Relaxed structures from a DFT study of Zr substituting for Hf at the (011) twin boundary in monoclinic HfO2

They can include metastable forms and reference structures, such as a clean host or a free molecule. Learned potentials proposed many of the starting structures, and made any amorphous part.

A slab (Hf107O216Zr), relaxed in r2SCAN:
324
Lattice="9.3556 -7.3571 0 5.9847 7.3571 0 0 0 45.45" pbc="T T F"
O 8.638 -2.864 6.486
O 4.417 4.489 6.505
O 9.524 4.484 6.501
O 7.926 0.826 7.227
O 13.028 0.829 7.236
O 2.771 0.834 7.277
Hf 7.819 -4.544 7.356
Hf 3.607 2.811 7.369
Hf 8.718 2.792 7.368
Hf 8.068 -1.279 7.545
Hf 13.18 -1.276 7.55
Hf 2.952 -1.293 7.555
O 9.561 -5.275 7.763
O 6.588 -2.645 7.783
O 11.701 -2.637 7.777
O 5.332 2.046 7.777
O 10.455 2.06 7.783
O 7.461 4.703 7.783
O 4.225 -1.624 9.036
O 9.338 -1.617 9.03
O 5.096 5.736 9.034
O 7.117 -4.599 9.28
Zr 1.259 1.346 9.264
Hf 6.36 1.351 9.314
Hf 11.479 1.352 9.315
O 7.992 2.75 9.282
O 2.89 2.775 9.281
O 1.887 -0.672 9.408
O 6.999 -0.647 9.396
O 12.116 -0.648 9.399
Hf 5.917 -2.65 9.686
Hf 11.032 -2.645 9.681
Hf 6.788 4.706 9.686
O 9.893 -4.203 10.242
O 8.924 -6.563 10.335
O 4.683 0.792 10.345
O 9.799 0.792 10.347
O 5.65 3.145 10.253
O 10.764 3.147 10.257
Hf 3.463 -0.748 10.889
Hf 8.576 -0.747 10.883
Hf 13.694 -0.745 10.885
O 7.509 -2.715 11.124
O 12.62 -2.713 11.129
O 8.378 4.636 11.13
Hf 8.176 -4.761 11.221
Hf 3.921 2.598 11.231
Hf 9.037 2.596 11.231
O 2.374 1.122 11.329
O 7.477 1.122 11.326
O 12.593 1.126 11.325
O 5.161 -1.746 11.476
O 10.272 -1.745 11.473
O 6.031 5.609 11.476
O 9.368 -5.252 12.781
O 5.124 2.106 12.785
O 10.237 2.105 12.786
O 2.833 -0.814 12.928
O 7.947 -0.811 12.926
O 13.062 -0.808 12.926
Hf 6.376 -2.266 13.034
Hf 11.488 -2.263 13.033
Hf 7.245 5.09 13.035
O 7.036 -4.301 13.114
O 2.791 3.057 13.117
O 7.904 3.054 13.119
Hf 1.7 1.085 13.349
Hf 6.812 1.086 13.352
Hf 11.928 1.088 13.35
O 10.723 -0.466 13.849
O 5.609 -0.468 13.851
O 6.481 6.89 13.85
O 4.715 -2.836 14.123
O 9.828 -2.835 14.121
O 5.586 4.521 14.124
Hf 8.61 -4.39 14.586
Hf 4.366 2.967 14.588
Hf 9.481 2.967 14.589
O 3.265 1.013 14.815
O 8.378 1.013 14.817
O 13.493 1.014 14.816
Hf 3.931 -1.006 14.908
Hf 9.045 -1.005 14.907
Hf 14.158 -1.004 14.908
O 7.468 -2.463 14.993
O 12.581 -2.462 14.993
O 8.339 4.893 14.994
O 10.251 -5.484 15.17
O 6.008 1.872 15.172
O 11.123 1.873 15.171
O 5.153 -1.331 16.501
O 10.266 -1.331 16.501
O 6.024 6.026 16.501
O 7.978 -4.422 16.595
O 3.734 2.934 16.595
O 8.849 2.934 16.597
Hf 2.173 1.488 16.701
Hf 7.287 1.487 16.702
Hf 12.401 1.488 16.702
O 2.794 -0.568 16.802
O 7.908 -0.568 16.803
O 13.021 -0.568 16.802
Hf 6.807 -2.463 17.012
Hf 11.92 -2.463 17.012
Hf 7.677 4.894 17.013
O 5.598 -4.031 17.395
O 10.712 -4.031 17.395
O 6.469 3.326 17.395
O 10.061 -6.415 18.12
O 5.819 0.942 18.121
O 10.932 0.942 18.12
Hf 4.324 -0.642 18.362
Hf 9.437 -0.642 18.362
Hf 14.551 -0.641 18.362
O 8.351 -2.618 18.472
O 3.338 1.263 18.524
O 8.451 1.263 18.525
O 13.565 1.263 18.525
O 4.109 4.739 18.471
O 9.223 4.739 18.472
Hf 9.127 -4.585 18.606
Hf 4.885 2.772 18.606
Hf 9.998 2.772 18.606
O 5.96 -1.699 18.882
O 11.073 -1.699 18.882
O 6.831 5.658 18.883
O 5.399 -4.215 20.14
O 10.512 -4.215 20.139
O 6.27 3.141 20.14
O 3.195 -0.721 20.261
O 8.309 -0.721 20.261
O 13.422 -0.721 20.261
Hf 2.19 1.277 20.293
Hf 7.304 1.277 20.293
Hf 12.417 1.277 20.293
O 3.655 2.92 20.35
O 7.897 -4.437 20.35
Hf 7.098 -2.516 20.357
Hf 12.211 -2.516 20.357
O 8.768 2.92 20.35
Hf 7.969 4.842 20.357
O 9.665 -6.516 20.895
O 5.423 0.841 20.895
O 10.537 0.841 20.895
O 5.975 -1.735 21.796
O 11.088 -1.735 21.796
O 6.846 5.622 21.796
Hf 9.048 -4.779 22.147
O 8.352 -2.673 22.134
O 3.058 1.169 22.111
O 8.171 1.169 22.111
O 13.285 1.169 22.111
Hf 4.806 2.578 22.147
Hf 9.919 2.578 22.147
O 4.11 4.684 22.134
O 9.223 4.684 22.134
Hf 4.352 -0.646 22.339
Hf 9.466 -0.646 22.339
Hf 14.579 -0.646 22.339
O 5.661 -4.198 23
O 10.774 -4.198 23
O 6.532 3.159 23
O 9.585 -6.505 23.362
O 5.343 0.852 23.362
O 10.456 0.852 23.361
Hf 6.808 -2.563 23.649
Hf 11.922 -2.563 23.649
Hf 7.679 4.794 23.649
O 2.734 -0.638 23.886
O 7.847 -0.638 23.886
O 12.961 -0.638 23.886
O 7.944 -4.423 24.049
Hf 2.094 1.396 24.035
Hf 7.207 1.396 24.035
Hf 12.32 1.396 24.035
O 3.702 2.934 24.049
O 8.816 2.934 24.049
O 5.034 -1.67 24.157
O 10.148 -1.67 24.157
O 5.906 5.687 24.157
O 10.369 -5.211 25.595
O 6.127 2.146 25.595
O 11.24 2.146 25.595
O 7.439 -2.505 25.681
O 12.553 -2.505 25.681
Hf 3.926 -1.016 25.748
Hf 9.04 -1.016 25.748
Hf 14.153 -1.016 25.748
O 8.311 4.852 25.681
O 3.263 1.022 25.84
O 8.376 1.022 25.84
O 13.49 1.022 25.84
Hf 8.584 -4.37 26.105
Hf 4.342 2.987 26.105
Hf 9.455 2.987 26.105
O 4.621 -2.781 26.705
O 9.734 -2.78 26.705
O 0.548 -0.425 26.673
O 5.662 -0.424 26.673
O 10.775 -0.425 26.673
O 5.492 4.577 26.705
Hf 1.693 1.144 27.343
Hf 6.806 1.144 27.343
Hf 11.92 1.144 27.343
O 7.017 -4.268 27.601
Hf 6.377 -2.225 27.624
Hf 11.491 -2.225 27.624
O 2.775 3.089 27.601
O 7.889 3.089 27.601
Hf 7.248 5.132 27.624
O 2.829 -0.747 27.734
O 7.942 -0.747 27.734
O 13.056 -0.747 27.734
O 9.301 -5.299 27.901
O 5.059 2.058 27.901
O 10.172 2.058 27.901
O 5.215 -1.63 29.197
O 10.329 -1.63 29.197
O 6.087 5.727 29.197
O 2.334 1.181 29.372
O 7.448 1.181 29.372
O 12.561 1.181 29.372
Hf 8.151 -4.687 29.479
O 7.513 -2.646 29.519
O 12.626 -2.646 29.519
Hf 3.909 2.67 29.479
Hf 9.022 2.67 29.479
O 8.384 4.711 29.519
Hf 3.476 -0.709 29.776
Hf 8.589 -0.709 29.776
Hf 13.703 -0.709 29.776
O 8.881 -6.49 30.371
O 9.89 -4.121 30.404
O 4.639 0.867 30.371
O 9.752 0.867 30.371
O 5.648 3.236 30.404
O 10.762 3.236 30.404
Hf 5.938 -2.546 30.998
Hf 11.051 -2.546 30.998
Hf 6.809 4.811 30.998
O 1.898 -0.61 31.263
O 7.012 -0.61 31.263
O 12.125 -0.61 31.264
Hf 1.265 1.432 31.299
Hf 6.379 1.432 31.299
Hf 11.492 1.432 31.299
O 7.076 -4.436 31.419
O 2.834 2.921 31.419
O 7.948 2.921 31.419
O 4.205 -1.612 31.57
O 9.318 -1.612 31.57
O 5.076 5.745 31.57
O 9.44 -5.355 32.876
O 5.198 2.002 32.876
O 10.311 2.002 32.876
O 6.58 -2.518 33.041
O 11.694 -2.519 33.041
O 7.452 4.839 33.041
Hf 3.032 -1.036 33.159
Hf 8.145 -1.036 33.159
Hf 13.259 -1.036 33.159
O 2.397 1.011 33.181
O 7.511 1.011 33.181
O 12.624 1.011 33.181
Hf 7.722 -4.405 33.467
Hf 3.479 2.952 33.467
Hf 8.593 2.952 33.467
O 3.78 -2.838 34.034
O 8.894 -2.838 34.034
O 4.652 4.519 34.034
O 4.77 -0.472 34.078
O 9.883 -0.472 34.078
O 5.641 6.885 34.078
Hf 10.174 -6.267 34.633
Hf 5.932 1.09 34.633
Hf 11.046 1.09 34.633
O 6.136 -4.306 34.938
O 11.249 -4.306 34.938
O 7.007 3.051 34.938
Hf 5.536 -2.254 34.966
Hf 10.649 -2.254 34.966
Hf 6.407 5.103 34.966
O 1.963 -0.766 35.103
O 7.076 -0.766 35.102
O 12.189 -0.766 35.102
O 8.437 -5.328 35.271
O 4.194 2.029 35.272
O 9.308 2.029 35.272
O 4.338 -1.739 36.547
O 9.451 -1.739 36.547
O 5.209 5.618 36.547
O 1.424 1.147 36.682
O 6.538 1.147 36.682
O 11.651 1.147 36.682
Hf 7.242 -4.696 36.843
Hf 3 2.662 36.843
Hf 8.113 2.661 36.843
O 6.667 -2.68 36.85
O 11.78 -2.68 36.851
O 7.538 4.677 36.851
Hf 2.641 -0.845 37.335
Hf 7.755 -0.845 37.335
Hf 12.868 -0.845 37.336
O 8.929 -4.166 37.767
O 3.68 0.876 37.836
O 8.793 0.876 37.836
O 13.907 0.876 37.836
O 4.687 3.191 37.767
O 9.801 3.191 37.767
Hf 5.057 -2.562 38.3
Hf 10.17 -2.562 38.3
Hf 5.929 4.795 38.3
Hf 9.811 -5.982 38.365
Hf 5.569 1.375 38.365
Hf 10.683 1.375 38.365
O 0.952 -0.618 38.613
O 6.065 -0.617 38.613
O 11.178 -0.618 38.613
O 6.03 -4.472 38.767
O 11.143 -4.473 38.767
O 6.901 2.885 38.767
O 3.435 -1.718 38.946
O 8.548 -1.718 38.946
O 13.663 -1.718 38.946

A slab (Hf107O216Zr), relaxed in r2SCAN:
324
Lattice="9.3556 -7.3571 0 5.9847 7.3571 0 0 0 45.45" pbc="T T F"
O 8.65 -2.871 6.5
O 4.408 4.486 6.5
O 9.521 4.486 6.5
O 2.801 0.828 7.242
O 7.914 0.827 7.241
O 13.027 0.828 7.242
Hf 7.842 -4.558 7.367
Hf 3.6 2.799 7.366
Hf 8.713 2.799 7.366
Hf 2.951 -1.283 7.547
Hf 8.065 -1.283 7.547
Hf 13.178 -1.283 7.548
O 9.576 -5.298 7.781
O 6.587 -2.645 7.783
O 11.701 -2.645 7.783
O 5.333 2.059 7.781
O 10.447 2.059 7.781
O 7.459 4.713 7.783
O 4.22 -1.621 9.035
O 9.334 -1.621 9.035
O 5.091 5.736 9.035
O 7.119 -4.601 9.282
Hf 1.251 1.353 9.308
Hf 6.364 1.353 9.308
Hf 11.478 1.353 9.308
O 2.877 2.756 9.282
O 7.99 2.756 9.281
O 1.883 -0.649 9.399
O 6.997 -0.649 9.399
O 12.11 -0.649 9.399
Hf 5.914 -2.647 9.683
Hf 11.028 -2.647 9.683
Hf 6.786 4.71 9.682
O 8.926 -6.563 10.344
O 9.892 -4.209 10.253
O 4.683 0.794 10.344
O 9.797 0.794 10.344
O 5.65 3.148 10.253
O 10.764 3.148 10.253
Hf 3.462 -0.745 10.883
Hf 8.575 -0.745 10.883
Hf 13.689 -0.745 10.883
O 7.505 -2.714 11.125
O 12.619 -2.714 11.125
O 8.377 4.643 11.125
Hf 8.165 -4.759 11.227
Hf 3.923 2.598 11.227
Hf 9.037 2.598 11.227
O 2.363 1.125 11.325
O 7.477 1.125 11.325
O 12.59 1.125 11.325
O 5.157 -1.744 11.474
O 10.271 -1.744 11.474
O 6.029 5.613 11.474
O 9.363 -5.252 12.784
O 5.121 2.105 12.784
O 10.234 2.105 12.784
O 2.831 -0.81 12.925
O 7.945 -0.81 12.925
O 13.058 -0.81 12.925
Hf 6.372 -2.264 13.033
Hf 11.485 -2.264 13.033
Hf 7.243 5.093 13.033
O 7.031 -4.301 13.115
O 2.789 3.057 13.115
O 7.902 3.057 13.115
Hf 1.697 1.087 13.35
Hf 6.81 1.087 13.35
Hf 11.924 1.087 13.35
O 5.607 -0.466 13.85
O 10.721 -0.466 13.851
O 6.478 6.891 13.851
O 4.711 -2.835 14.121
O 9.825 -2.835 14.121
O 5.582 4.522 14.121
Hf 8.606 -4.389 14.587
Hf 4.364 2.968 14.587
Hf 9.478 2.968 14.587
O 3.263 1.013 14.815
O 8.376 1.013 14.815
O 13.489 1.013 14.815
Hf 3.928 -1.005 14.907
Hf 9.042 -1.005 14.907
Hf 14.155 -1.005 14.907
O 7.465 -2.463 14.992
O 12.579 -2.463 14.992
O 8.337 4.894 14.992
O 10.249 -5.483 15.17
O 6.007 1.874 15.17
O 11.12 1.874 15.17
O 5.15 -1.333 16.5
O 10.263 -1.333 16.5
O 6.021 6.024 16.5
O 7.975 -4.423 16.595
O 3.733 2.934 16.595
O 8.846 2.934 16.595
Hf 2.171 1.488 16.701
Hf 7.285 1.488 16.701
Hf 12.398 1.488 16.701
O 2.792 -0.568 16.802
O 7.905 -0.568 16.802
O 13.019 -0.568 16.802
Hf 6.804 -2.463 17.012
Hf 11.917 -2.463 17.012
Hf 7.675 4.894 17.012
O 5.596 -4.032 17.395
O 10.709 -4.032 17.395
O 6.467 3.325 17.395
O 10.058 -6.416 18.118
O 5.816 0.941 18.118
O 10.929 0.941 18.118
Hf 4.321 -0.642 18.361
Hf 9.435 -0.642 18.361
Hf 14.548 -0.642 18.362
O 8.349 -2.619 18.471
O 3.335 1.262 18.524
O 8.449 1.263 18.524
O 13.562 1.263 18.524
O 4.107 4.738 18.471
O 9.22 4.738 18.471
Hf 9.125 -4.586 18.606
Hf 4.883 2.771 18.606
Hf 9.996 2.771 18.606
O 5.957 -1.7 18.881
O 11.071 -1.7 18.881
O 6.829 5.658 18.881
O 5.397 -4.217 20.138
O 10.51 -4.217 20.138
O 6.268 3.141 20.138
O 7.895 -4.438 20.35
O 3.193 -0.722 20.26
O 8.306 -0.722 20.26
O 13.42 -0.722 20.26
Hf 2.189 1.276 20.293
Hf 7.302 1.276 20.293
Hf 12.415 1.276 20.293
O 3.653 2.919 20.35
O 8.766 2.919 20.35
Hf 7.095 -2.517 20.356
Hf 12.209 -2.517 20.356
Hf 7.967 4.84 20.356
O 9.663 -6.517 20.894
O 5.421 0.84 20.894
O 10.535 0.84 20.894
O 5.973 -1.736 21.796
O 11.086 -1.736 21.796
O 6.844 5.621 21.796
Hf 9.046 -4.78 22.147
O 8.35 -2.674 22.133
O 3.057 1.168 22.111
O 8.17 1.168 22.111
O 13.283 1.168 22.111
Hf 4.804 2.577 22.147
Hf 9.917 2.577 22.147
O 4.108 4.683 22.133
O 9.222 4.683 22.133
Hf 4.35 -0.648 22.338
Hf 9.464 -0.648 22.338
Hf 14.577 -0.648 22.338
O 5.66 -4.2 22.999
O 10.773 -4.2 22.999
O 6.531 3.157 22.999
O 9.583 -6.507 23.361
O 5.341 0.85 23.361
O 10.455 0.85 23.361
Hf 6.807 -2.565 23.648
Hf 11.92 -2.565 23.648
Hf 7.678 4.792 23.648
O 2.732 -0.639 23.885
O 7.846 -0.639 23.885
O 12.959 -0.639 23.885
O 7.943 -4.424 24.048
Hf 2.092 1.395 24.034
Hf 7.205 1.395 24.034
Hf 12.319 1.395 24.034
O 3.701 2.933 24.048
O 8.814 2.933 24.048
O 5.033 -1.672 24.156
O 10.146 -1.672 24.156
O 5.904 5.685 24.156
O 10.368 -5.212 25.594
O 6.125 2.145 25.594
O 11.239 2.145 25.594
O 7.438 -2.507 25.68
O 12.551 -2.507 25.68
Hf 3.925 -1.018 25.747
Hf 9.038 -1.018 25.748
Hf 14.152 -1.018 25.748
O 8.309 4.85 25.68
O 3.261 1.02 25.839
O 8.375 1.02 25.839
O 13.488 1.02 25.839
Hf 8.583 -4.373 26.104
Hf 4.34 2.985 26.104
Hf 9.454 2.984 26.104
O 4.619 -2.782 26.705
O 9.732 -2.782 26.705
O 0.547 -0.427 26.671
O 5.66 -0.427 26.672
O 10.774 -0.427 26.672
O 5.49 4.575 26.704
Hf 1.691 1.142 27.342
Hf 6.805 1.142 27.342
Hf 11.918 1.142 27.342
O 7.016 -4.27 27.601
Hf 6.376 -2.227 27.623
Hf 11.489 -2.227 27.623
O 2.774 3.087 27.6
O 7.887 3.087 27.6
Hf 7.247 5.13 27.623
O 2.827 -0.748 27.733
O 7.941 -0.748 27.733
O 13.054 -0.748 27.733
O 9.298 -5.302 27.901
O 5.056 2.055 27.9
O 10.17 2.055 27.901
O 5.214 -1.631 29.196
O 10.328 -1.631 29.196
O 6.086 5.727 29.195
O 2.333 1.179 29.371
O 7.447 1.179 29.371
O 12.56 1.179 29.371
Hf 8.149 -4.689 29.478
O 7.511 -2.648 29.518
O 12.625 -2.648 29.517
Hf 3.907 2.668 29.478
Hf 9.021 2.668 29.478
O 8.383 4.709 29.517
Hf 3.474 -0.711 29.774
Hf 8.588 -0.711 29.775
Hf 13.701 -0.711 29.775
O 8.879 -6.492 30.372
O 9.89 -4.124 30.4
O 4.637 0.865 30.371
O 9.75 0.865 30.372
O 5.648 3.234 30.4
O 10.761 3.234 30.401
Hf 5.936 -2.548 30.997
Hf 11.049 -2.548 30.997
Hf 6.807 4.81 30.996
O 1.897 -0.612 31.262
O 7.01 -0.612 31.262
O 12.124 -0.612 31.262
Hf 1.264 1.43 31.298
Hf 6.377 1.43 31.297
Hf 11.491 1.43 31.297
O 7.075 -4.437 31.417
O 2.833 2.919 31.417
O 7.947 2.92 31.418
O 4.202 -1.616 31.569
O 9.314 -1.619 31.569
O 5.074 5.74 31.568
O 9.44 -5.353 32.876
O 5.197 2.003 32.875
O 10.313 2.003 32.876
O 6.578 -2.521 33.039
O 11.692 -2.522 33.038
O 7.452 4.837 33.038
Hf 3.031 -1.036 33.157
Hf 8.143 -1.037 33.158
Hf 13.256 -1.037 33.158
O 2.397 1.01 33.178
O 7.51 1.011 33.178
O 12.624 1.012 33.177
Hf 7.719 -4.408 33.467
Hf 8.594 2.95 33.465
Hf 3.477 2.952 33.465
O 3.777 -2.838 34.036
O 8.888 -2.839 34.041
O 4.65 4.519 34.034
O 4.77 -0.472 34.073
O 9.881 -0.472 34.07
O 5.642 6.883 34.073
Hf 10.173 -6.267 34.632
Hf 5.932 1.09 34.631
Hf 11.047 1.087 34.632
O 6.134 -4.307 34.939
O 11.248 -4.307 34.934
O 7.008 3.051 34.936
Hf 5.535 -2.254 34.964
Hf 10.646 -2.254 34.966
Hf 6.409 5.102 34.961
O 1.961 -0.764 35.101
O 7.074 -0.764 35.1
O 12.184 -0.767 35.088
O 8.428 -5.341 35.269
O 4.194 2.03 35.271
O 9.306 2.023 35.269
O 4.341 -1.729 36.545
O 9.459 -1.712 36.547
O 5.218 5.613 36.547
O 6.537 1.149 36.68
O 11.652 1.147 36.684
O 1.427 1.151 36.681
Hf 7.243 -4.689 36.843
O 6.668 -2.676 36.847
O 11.769 -2.687 36.849
Hf 3.001 2.664 36.839
Hf 8.116 2.662 36.839
O 7.545 4.677 36.848
Hf 2.642 -0.84 37.332
Hf 7.755 -0.84 37.331
Zr 12.873 -0.837 37.346
O 8.949 -4.158 37.73
O 3.678 0.881 37.84
O 8.791 0.882 37.844
O 4.686 3.197 37.768
O 9.805 3.195 37.758
O 13.906 0.9 37.866
Hf 5.059 -2.554 38.299
Hf 10.169 -2.556 38.302
Hf 5.939 4.795 38.297
Hf 9.818 -5.972 38.367
Hf 5.569 1.379 38.364
Hf 10.682 1.382 38.367
O 0.952 -0.613 38.606
O 6.062 -0.612 38.613
O 11.167 -0.612 38.632
O 6.03 -4.463 38.766
O 11.139 -4.464 38.782
O 6.903 2.89 38.764
O 3.433 -1.717 38.943
O 8.536 -1.727 38.94
O 13.671 -1.713 38.953
